{"formula": "SiO₂(101) (α-cristobalite) with a surface hydroxyl density of 4.9 nm⁻² in the form of single silanols", "case": "etch step (*CH2)SiF2(CH3) + HF(g) + H2O(g) → *CH3 + H2O(g) + SiF3(CH3)(g) (HF breaking the last Si-C back bond, with H2O as the proton's relay), 1.63 nm² surface cell", "xc": "ωB97M-V//r²SCAN+rVV10 with a CCSD(T) cluster correction", "remark": "r2SCAN+rVV10 missed its lab check on barriers", "activation barrier (from the adsorbed state) [eV]": 2.19, "transition-state energy (relative to the separated reactants) [eV]": 1.05, "reverse barrier (from the adsorbed products) [eV]": 3.21}